## Rh2Au3Zn4 [P-3m1], (10-10) surface, 11.1 Å film
r2SCAN+D3(BJ)+SOC results
average DOS within approximately ±0.2 eV of the Fermi level: 0.372 states/eV per atom

## tetragonal CsAgCl3 [I4/mmm, no. 139], neutral carbon interstitial, relative to the pure elements, supercell of 40 atoms
SevenNet-l3i5 (machine-learned potential) results
energy of formation: 2.22 eV

## Ba2ScAsO6 [Fm-3m], Sn substituting for As, 1 in 4
r2SCAN meta-GGA results
lattice parameter a: 8.094 Å
mean distance between the dopant and its 6 nearest neighbours: 2.044 Å
volumetric strain based on volume per atom: 3.369 %

## Zr2S3 [C2/m], (010) surface, 21.4 Å film
HSE06 hybrid DFT results
workfunction: 4.07 eV

## tetragonal RhPt3Cu12 [P4/mmm, no. 123], nickel-on-copper substitution (site 3 of 5), 4.17% Ni-doped
r2SCAN meta-GGA results
lattice parameter a: 3.669 Å
lattice parameter c: 14.71 Å
mean distance between the dopant and its 12 nearest neighbours: 2.589 Å
volumetric strain based on volume per atom: -0.181 %

## monoclinic Zr3Ta5C8 [Cm, no. 8], neutral missing zirconium atom (site 3 of 3), cell size N_atoms = 48
HSE06 hybrid DFT results
average DOS within approximately ±0.4 eV of the Fermi level: 0.212 states/eV per atom

## trigonal TaSi2C3 [P3m1, no. 156], (11-20)-oriented surface, 7.0 Å thin film
PET-OMat-S (machine-learned potential) results
surface energy per unit area: 1.23 J m⁻²

## Ca4Al6O13 [I-43m], H substituting for O (3-fold site), 1 in 26
r2SCAN meta-GGA results
remark: doubtful
total magnetic moment per cell: 0.114 Bohr magnetons
largest single-site spin moment (m_max): 0.001 Bohr magnetons

## orthorhombic PBr5 [Pbcm, no. 57]
HISS+SOC results
computed E_gap: 3.03 eV

## tetragonal WFe2Ni [I-4m2, no. 119], (100)-oriented surface, 5.4 Å thin film
DFT (PBEsol) results
computed E_gap: 0.00 eV

## K2Li4SbAs [Pmm2]
MACE-MPA-0 (machine-learned potential) results
bulk modulus B_0: 21 GPa

## triclinic TaV2Ir3Rh3Co3 [P-1, no. 2]
SevenNet-l3i5 (machine-learned potential) results
bulk modulus B_0: 249 GPa

## Ba2LiAg3InGe3 [P-4m2]
r2SCAN meta-GGA results
ρ: 6.544 g cm⁻³
nearest-neighbor distance averaged over all atoms: 2.850 Å
lattice parameter a: 4.629 Å
lattice parameter c: 11.11 Å
mean interatomic distance between indium and its 4 nearest neighbouring atoms: 2.794 Å
mean interatomic distance between germanium and its 4 nearest neighbouring atoms: 2.711 Å

## PtBiAs [P213]
TPSS results
index of refraction n for 193 nm light: 1.252
k at 193 nm: 2.276

## LiCa2Y3S6 [C2/m]
DFT (PBEsol) results
longitudinal sound velocity v_l (polycrystalline): 6.046 km s⁻¹
shear sound speed (polycrystalline): 3.567 km s⁻¹
Debye temperature Θ_D from the average sound velocity: 428.7 K

## monoclinic ordered Sn0.4Ge0.6 [C2, no. 5], bismuth-on-tin substitution (next to 2 Ge and 2 Sn), on 1 of 12 sublattice sites
SOGGA results
average DOS within approximately ±0.4 eV of the Fermi level: 0.159 states/eV per atom

## tetragonal Ti6Fe2CoIr3 [I4mm, no. 107]
DFT (PBEsol) results
average DOS within approximately ±0.4 eV of the Fermi level: 0.894 states/eV per atom
spin polarization ratio near the Fermi energy: -0.54 %
largest single-site spin moment (m_max): 0.784 Bohr magnetons
energy of mixing ΔE_mix (reference states: Ti3FeIr2 and Ti3FeCo2, both in space group P4/mmm): 0.781 meV per atom

## Sr2PdAu5Ga2 [P4mm]
DFT (PBEsol) results
volume per atom: 21.3 A^3/atom

## orthorhombic ordered FeGa0.25Al0.75 [Pmmm, no. 47]
r2SCAN meta-GGA results
remark: doubtful
average DOS within approximately ±0.4 eV of the Fermi level: 0.771 states/eV per atom
spin polarization ratio near the Fermi energy: -29.82 %
largest single-site spin moment (m_max): 1.690 Bohr magnetons

## tetragonal Tb2Ni2Sn [P4/mbm, no. 127]
v2-sregTM results
average DOS within approximately ±0.2 eV of the Fermi level: 1.634 states/eV per atom
spin polarization ratio near the Fermi energy: -59.32 %
largest single-site spin moment (m_max): 5.825 Bohr magnetons

## monoclinic Ti2Se [C2/m, no. 12], (110)-oriented surface, 9.8 Å thin film
HISS results
workfunction: 3.40 eV

## Bi2MoO6 [C2/m]
DFT (PBEsol) results
remark: doubtful
direction-averaged hole mass m_h (harmonic mean): 2.077 m_0

## orthorhombic Na4Ag2SbBi [Amm2, no. 38]
HSEsol results
computed E_gap: 0.95 eV

## hexagonal Zr5Pb3Sb [P6_3/mcm, no. 193], aluminum-on-lead substitution, on 1 of 12 sublattice sites
DFT (PBEsol) results
average DOS within approximately ±0.4 eV of the Fermi level: 0.529 states/eV per atom

## tetragonal Ta3V2C5 [I4/mmm, no. 139]
HSE06 hybrid DFT results
computed E_gap: 0.00 eV

## monoclinic Rb2Se5 [C2/m, no. 12]
revTPSS results
direction-averaged hole mass m_h (harmonic mean): 0.579 m_0

## rhombohedral Pt2Te3 [R-3m, no. 166], tin-on-platinum substitution (next to 6 Te), on 1 of 16 sublattice sites
DFT (PBEsol) results
average DOS within approximately ±0.4 eV of the Fermi level: 0.347 states/eV per atom

## hexagonal Hf3Ru3Ge2Si [P-62m, no. 189]
HSE06 hybrid DFT results
computed E_gap: 0.00 eV

## monoclinic CoPt4Cu7 [P2/m, no. 10]
HSE06 hybrid DFT results
computed E_gap: 0.00 eV

## cubic Tl2PtCl6 [Fm-3m, no. 225], (111)-oriented surface, 5.6 Å thin film
r2SCAN meta-GGA results
CBM depth below vacuum: 4.91 eV

## tetragonal Sc2RhZn [P4/mmm, no. 123], (110)-oriented surface, 4.6 Å thin film
PET-OMat-S (machine-learned potential) results
surface energy per unit area: 1.19 J m⁻²

## B20 NiSi [P213], Co substituting for Ni, 1 in 16
DFT (PBEsol) results
ΔE_sub: -0.55 eV